First-principles data

compound  symmetry  case  method  result  lab value
(211)-oriented Be7B3 surface  Im-3m  -  r2SCAN  surface energy σ 1.11 J/m^2  -
SnBrF  P21/c  -  r2SCAN  B_0 11 GPa  -
Pa3AgN4SeS  R3m  -  HSE06  calculated direct band gap 2.21 eV; ρ_calc 9.24 g/cc  -
ZnCuYAsP  P3m1  temperature: 900, bands: hse06, carriers: electrons, doping: 19  strained cells' stresses (r2SCAN)  longitudinal modulus used as AMSET input 151 GPa  -
cubic AlAs  -  -  HSE06  calculated direct band gap 2.87 eV  smallest direct gap 3.14 eV (zincblende, 300 K, transmission)
SnCu2BaSe4  Ama2  -  AMSET without the carriers' screening of phonons (r2SCAN's bands fitted to HSE06's, with spin-orbit coupling)  p-type carrier mobility at 300 K computed with AMSET 30 cm² V⁻¹ s⁻¹; AMSET-calculated p-type power factor maximized over carrier concentration at 300 K 7.3 μW/(cm K²); S (AMSET, p = 10¹⁹ cm⁻³, T = 300 K) 332 μV/K; peak p-type ZT at 300 K with an assumed lattice thermal conductivity 0.20; μ_h (AMSET, 300 K, second-best axis) 25 cm² V⁻¹ s⁻¹; polar optical phonon scattering rate of holes in the pure crystal at 300 K 65.2 per ps  -
BiAl2InSb2  P-4m2  -  HSE06  calculated energy band gap 0.90 eV  -
L12 SnNi3  Pm-3m  -  r2SCAN, Reuss's bound at 300 K  B_R (300 K, r2SCAN) 176.7 GPa  -
Ti2CoNdPbSrO9  P3c1  element: O, hole: whole  r2SCAN, with a whole hole  first inflection point of the O K-edge with a full core hole 530.1 eV; O K-edge first-peak energy with a full core hole 530.6 eV; cross-section σ at the first oxygen K-edge NEXAFS peak with a full 1s hole 0.818 Mb; position of the oxygen K-edge absorption maximum in the full core-hole (FCH) approximation 533.4 eV  -
Pt2La2O7  Fd-3m  -  r2SCAN  E_f -2.12 eV atom⁻¹  -
ThLa2O4Te  P4/mmm  -  r2SCAN  ε_∞ (r2SCAN) 5.74  -
rock-salt TiC  Fm-3m  -  r2SCAN  intrinsic resistivity at 300 K 11.7 micro-ohm cm  resistivity 50 μΩ cm (NaCl type)
Ga2Te3  Imm2  -  r2SCAN+rVV10  atomic volume 31.3 Å3/atom  -
NaYB8  Cmmm  (100) surface  r2SCAN  work function 2.68 eV  -
Au3BS3  P-1  -  r2SCAN+rVV10  magnetization M 0.00 μB/atom  -
ScMg3B8  P6/mmm  -  r2SCAN  ρ(300 K) for 8 nm × 8 nm wire from r2SCAN 18.7 micro-ohm cm  -